First-principles data

| compound | symmetry | case | theory | remark | result |
|---|---|---|---|---|---|
| Co3Pd3GeSi2 | P-6, No. 174 | FM | DFT (r2SCAN) | - | density of states within about 0.4 eV of the Fermi energy 0.459 states/eV per atom; spin polarization near EF -52.54 %; largest on-site spin moment 1.271 μ_B |
| VZr2HfS8 | P-4m2, No. 115 | - | DFT (PBE) | doubtful | density of states within about 0.4 eV of the Fermi energy 0.288 states/eV per atom; spin polarization near EF 66.47 % |
| Cu2NiO4 | I41/a, No. 88 | - | DFT (PBEsol) | - | density of states within about 0.4 eV of the Fermi energy 0.490 states/eV per atom |
| Pb2Ge5Si5 | P3m1, No. 156 | (0001) biaxial strain, ε = +1.6% | DFT (PBE) | - | density of states within about 0.4 eV of the Fermi energy 0.099 states/eV per atom |
| ReW3S8 | P-6m2, No. 187 | at p = 1.5 GPa | rVV10 | - | density of states within about 0.4 eV of the Fermi energy 0.262 states/eV per atom |
| GeBiGa3Te7 | P3m1, No. 156 | - | r2SCAN+rVV10 | - | density of states within about 0.4 eV of the Fermi energy 0.361 states/eV per atom |
| WS3 | P6/mmm, No. 191 | - | DFT (r2SCAN) | - | density of states within about 0.4 eV of the Fermi energy 0.522 states/eV per atom |
| Ni6Pd2GeSi3 | Pm, No. 6 | - | AM05 | doubtful: the average over energy may be far from the value at the Fermi level itself, and can even change the other way | density of states within about 0.4 eV of the Fermi energy 0.373 states/eV per atom |
| NbW3Se8 | P-6m2 | +1% biaxial strain in the (0001) plane | r2SCAN+rVV10 | - | density of states within about 0.4 eV of the Fermi energy 0.218 states/eV per atom; E_strained − E_unstrained 3.010 meV atom⁻¹; mean in-plane stress σ∥ (positive = tensile) 2.220 GPa |
| WTe2 | Pmn21 | -2.4% biaxial strain in the (001) plane | r2SCAN+D3(BJ) | - | density of states within about 0.4 eV of the Fermi energy 0.199 states/eV per atom; E_strained − E_unstrained 18.04 meV atom⁻¹; mean in-plane stress σ∥ (positive = tensile) -4.804 GPa |
| VZrHf2O8 | Cmmm, No. 65 | (001) biaxial strain, ε = -2.4% | vdW-DF | - | density of states within about 0.4 eV of the Fermi energy 0.237 states/eV per atom; spin polarization near EF 99.32 %; largest on-site spin moment 0.982 μ_B; E_strained − E_unstrained 13.91 meV atom⁻¹; mean in-plane stress σ∥ (positive = tensile) -8.115 GPa |
| Ni3Hf | R-3m, No. 166 | - | r2SCAN+rVV10 | - | density of states within about 0.4 eV of the Fermi energy 0.251 states/eV per atom |
| VHfSe4 | Pc, No. 7 | (001) biaxial strain, ε = +1.5% | DFT (r2SCAN) | - | density of states within about 0.4 eV of the Fermi energy 0.387 states/eV per atom; spin polarization near EF 69.65 %; largest on-site spin moment 1.729 μ_B |
| CoMn | P4/mmm, No. 123 | - | PBE+rVV10L | - | density of states within about 0.4 eV of the Fermi energy 1.286 states/eV per atom; largest on-site spin moment 1.784 μ_B |
| VMoS4 | P21/c | at 5 GPa | DFT (PBE) | - | density of states within about 0.4 eV of the Fermi energy 0.668 states/eV per atom; spin polarization near EF 47.02 %; largest on-site spin moment 1.734 μ_B |
| LiPdGa2 | P4/mmm | P4/mmm order with 67% unlike pairs | DFT-LDA | - | density of states within about 0.4 eV of the Fermi energy 0.336 states/eV per atom |
| NbTa3ZrHfC6 | Cm, No. 8 | - | optB88-vdW | - | density of states within about 0.4 eV of the Fermi energy 0.302 states/eV per atom |
| Mo7WN8 | Cm, No. 8 | - | DFT (r2SCAN) | - | density of states within about 0.4 eV of the Fermi energy 0.377 states/eV per atom |
| Fe5CuSe6 | R-3 | +0.5% biaxial strain in the (0001) plane | DFT (PBEsol) | - | density of states within about 0.4 eV of the Fermi energy 0.995 states/eV per atom; spin polarization near EF -37.52 %; largest on-site spin moment 2.556 μ_B |
| SnGeBi4Te8 | C2/m, No. 12 | -2.25% (001) biaxial strain, out-of-plane dimension fixed | r2SCAN+rVV10 | - | density of states within about 0.4 eV of the Fermi energy 0.417 states/eV per atom |
| NbW3Se2Te6 | Pm, No. 6 | - | rev-vdW-DF2 | - | density of states within about 0.4 eV of the Fermi energy 0.358 states/eV per atom |
| TiMn2O4 | Fd-3m, No. 227 | lattice fixed to that of Fe2TiO4 | DFT (PBEsol) | - | density of states within about 0.4 eV of the Fermi energy 0.268 states/eV per atom; spin polarization near EF 16.80 % |
| Mo2WNbS8 | Imm2, No. 44 | +3% (010) biaxial strain, out-of-plane dimension fixed | PBE+D3(BJ) | - | density of states within about 0.4 eV of the Fermi energy 0.223 states/eV per atom; E_strained − E_unstrained 25.05 meV atom⁻¹; mean in-plane stress σ∥ (positive = tensile) 7.415 GPa |
| hexagonal Ta5Si3 | - | - | DFT (PBE) | - | density of states within about 0.4 eV of the Fermi energy 0.630 states/eV per atom |